crystal  case  functional  remark  log10 θ_mol,eq (fractional, non-reactive) at 250 °C
pristine W(110)  Mo(C6H6)2 adsorbed on a full inhibitor layer of aniline (bound by aniline → C6H6N* + ½ H2; 2.0 per nm²), A = 1.48 nm², P = 10 Pa  transition-state theory on r2SCAN+rVV10  not checked against measurements; a structure isn't fully relaxed; with estimated vibrations  -4.5
β-phase Si3N4(0001) covered by 6.0 OH and 6.0 NH per nm²  tricarbonyl(cycloheptatriene)molybdenum adsorbed, A = 1.50 nm², P = 10 Pa  transition-state theory on r2SCAN+rVV10  not checked against measurements; the slab has a lower form  -7.1